Computed values

crystal; case; method; remark; initial-state O 1s binding-energy shift (relative to its element's mean in the defect-free film) [eV]; initial-state O 1s binding-energy shift (relative to the same atom without the defect) [eV]
amorphous In-Ga-O with In:Ga = 1:2; "O atom (bonded to 1 In and 2 Ga; 3.37 Å from the defect) at an O vacancy (charge 0; the missing O was bonded to 2 In and 1 Ga; nearest metals Ga at 1.6 Å, In at 1.9 Å, In at 2.4 Å, Ga at 3.0 Å and Ga at 3.4 Å)"; r²SCAN; "not checked against measurements; a learned potential made the glass; with the core hole its sign may differ"; -0.01; 0.08
Ga2O3 in the amorphous phase; "O atom (bonded to 4 Ga; 2.87 Å from the defect) at an O vacancy holding one H (charge +1; as H on metal; the missing O was bonded to 3 Ga; nearest metals Ga at 1.7 Å, Ga at 1.9 Å, Ga at 2.5 Å, Ga at 3.1 Å and Ga at 3.5 Å)"; r²SCAN; "not checked against measurements; a learned potential made the glass; without the cell's charged background, about 0.2 eV higher per unit of positive charge; with the core hole its sign may differ"; 0.94; 0.14
amorphous In-Ga-O with In:Ga = 1:5; "O atom (bonded to 3 Ga; to 1 In and 2 Ga without the defect; 2.67 Å from the defect) at an O vacancy holding one H (charge -1; as H on metal; the missing O was bonded to 3 Ga; nearest metals Ga at 1.8 Å, Ga at 1.9 Å, Ga at 2.2 Å, Ga at 3.3 Å and Ga at 3.9 Å)"; r²SCAN; "not checked against measurements; a learned potential made the glass; metals trap two of the electrons, and in HSE06 such forms are almost never as stable as charge +1; without the cell's charged background, about 0.2 eV higher per unit of positive charge; with the core hole its sign may differ"; -0.28; -0.22
amorphous InGaZnO4; "O atom (bonded to 1 In and 2 Ga; 2.74 Å from the defect) at an O vacancy holding one H (charge -1; as H on metal; the missing O was bonded to 2 Ga and 1 Zn; nearest metals Ga at 1.6 Å, Zn at 1.6 Å, Ga at 1.9 Å, Zn at 3.6 Å and Ga at 3.8 Å)"; r²SCAN; "not checked against measurements; a learned potential made the glass; metals trap two of the electrons, and in HSE06 such forms are almost never as stable as charge +1; includes a lasting rearrangement of the glass; without the cell's charged background, about 0.2 eV higher per unit of positive charge; with the core hole its sign may differ"; 0.32; -0.04